Computed values

## Ta2TiPt2Se10 (tantalum titanium platinum selenide) (#8)
LDA results
N(E) within ~0.4 eV of EF: 0.367 states/eV per atom

## HfSnS2 (hafnium tin sulfide) (#166), neutral sulfur-site vacancy, 36-atom cell
r²SCAN results
N(E) within ~0.4 eV of EF: 0.444 states/eV per atom

## D022 NbPd3 (I4/mmm), Ti substituting for Pd (site 2 of 2), 1 in 27
vdW-DF3-opt1 results
N(E) within ~0.4 eV of EF: 0.665 states/eV per atom

## Ca2Pt3PdGe4 (P-4m2)
r2SCAN+D3(BJ)+SOC results
N(E) within ~0.4 eV of EF: 0.423 states/eV per atom